DFT results

crystal, symmetry, case, functional, remark, calculated largest spacing between adjacent energy levels near the Fermi level [eV]
SnHfO4, "Cmmm, orthorhombic", "nitrogen atom occupying an oxygen lattice site (next to 2 Hf and 1 Sn), under -0.8% of biaxial strain in the (010) plane ({110} on the underlying tetragonal axes), 6.25% N", HSE06@PBE, doubtful, 2.646